With r2SCAN meta-GGA, we obtain for a (112̄0)-oriented trigonal RbCdIrCl₆ surface (#149) (13.0 Å film) a CBM depth below vacuum of 5.16 eV.

With GGA-PBEsol, we obtain for a (010)-oriented monoclinic In₃Ga₂PAs₄ surface (#8) (8.3 Å film) a surface energy per unit area of 0.59 J/m².

With HSE06 hybrid DFT, we obtain for a neutral B vacancy (site 2 of 2) in LaFe3B4O12 (R32) (40-atom cell) (remark: not the ground state; doubtful) a calculated width of the largest electronic gap close to EF of 1.370 eV.

Calculations on a substitutional molybdenum impurity at the germanium site in tetragonal Zr₃GeO₈ (#121) (1 in 4) with r2SCAN+D3(BJ) yield a net spin magnetization integrated over the cell of 2 μB.

With GGA-PBEsol, we obtain for a (010) film of Cu₃GeO₄ (about 11 Å thick (on the ordered crystal's own axes), with S for the outermost O) a workfunction of 5.27 eV.

Calculations on a (100)-oriented orthorhombic SrMg₂O₃ surface (#71) (8.3 Å film) with GGA-PBEsol yield an ionization energy of 4.17 eV.

With EV93, we obtain for neutral oxygen at an interstitial site in rhombohedral Ga₆AlAsSb₆ (#160) (42-atom cell) an electronic density of states near the Fermi level (within about 0.4 eV) of 0.127 states/eV per atom.

Calculations on Br substituting for Se in V2Se (P4/nmm) (1 in 8) with HSE06+D3(BJ) yield an electronic density of states near the Fermi level (within about 0.4 eV) of 0.569 states/eV per atom.

With WC, we obtain for Mn substituting for Mg in chalcopyrite MgSiAs2 (I-42d) (1 in 10) a net spin magnetization integrated over the cell of 5 μB and a highest spin moment of any atom of 4.304 μB.

With GGA-PBEsol, we obtain for a neutral tin vacancy in monoclinic Ag₂SnSb (#11) (32-atom cell, from the pure elements) an E_f of 0.93 eV.

With rev-vdW-DF2, we obtain for monoclinic Ge₃SSeTe (#8) a calculated E_gap of 0.32 eV.

With LAK, we obtain for orthorhombic In₈PAs₃Sb₄ (#25) (remark: doubtful: it includes the strain energy of another functional's geometry) a formation energy of -0.35 eV per atom.

With PET-MAD-S 1.6 (machine-learned potential), we obtain for a substitutional bismuth impurity at the selenium site in trigonal NbW₃S₇Se (#156) (1 in 4) (remark: doubtful: it includes the strain energy of another functional's geometry) a substitution energy of 1.37 eV.

With r2SCAN-L, we obtain for LaCoAl (Pbcm) an electronic density of states near the Fermi level (within about 0.4 eV) of 0.760 states/eV per atom.

Calculations on TiVO4 (I41md) with HSE06 hybrid DFT yield an electronic density of states near the Fermi level (within about 0.4 eV) of 0.000 states/eV per atom and a highest spin moment of any atom of 0.848 μB.

With GGA-PBEsol, we obtain for a (010)-oriented orthorhombic V₅Cu surface (#65) (6.0 Å film) a workfunction of 4.93 eV.

Calculations on a substitutional arsenic impurity at the selenium site in rhombohedral TaMoS₃Se (#160) (1 in 4) with OFR2 yield an electronic density of states near the Fermi level (within about 0.4 eV) of 0.558 states/eV per atom.

Calculations on a neutral rubidium vacancy in ferroelectric rubidium dihydrogen orthophosphate (32-atom cell) with r2SCAN meta-GGA yield a net spin magnetization integrated over the cell of 1 μB and a highest spin moment of any atom of 0.208 μB.

Calculations on a neutral lithium antisite on the silicon site in trigonal NaLiSiH₆ (#149) (72-atom cell) with r2SCAN meta-GGA yield a largest host-atom relaxation distance of 0.868 Å.

With DFT-LDA, we obtain for a (100)-oriented tetragonal ZnIn₂GeN₄ surface (#121) (11.9 Å film) a workfunction of 5.96 eV.

With PET-MAD-S 1.6 (machine-learned potential), we obtain for a substitutional lead impurity at the antimony site in tetragonal Ti₂Ni₉Sb (#123) (1 in 4) a substitution energy of 1.12 eV.

Calculations on a neutral gold antisite on the lanthanum site in trigonal La₂Au₆Al (#164) (27-atom cell) with r2SCAN meta-GGA yield an electronic density of states near the Fermi level (within about 0.4 eV) of 0.358 states/eV per atom.

Calculations on Sb substituting for Ga in Ta2GaC MAX phase (P63/mmc) (1 in 8) with GGA-PBEsol (remark: doubtful) yield a substitution energy of 1.00 eV.

Calculations on In6P5As (Pm) with vdW-DF3-opt2 yield a calculated width of the largest electronic gap close to EF of 0.226 eV and a calculated energy of the lowest unoccupied state relative to the highest occupied state of 0.226 eV.